K2O6IBr in R3m was studied in SCAN, where its E$_{form}$ equals -0.96 eV/atom.